crystal & space group & case & method & computed energy band gap [eV] \\
\hline
trigonal MnSiSb₂ & #156 & +3% biaxial strain in the (0001) plane, other dimensions held & LDA & 0.00 \\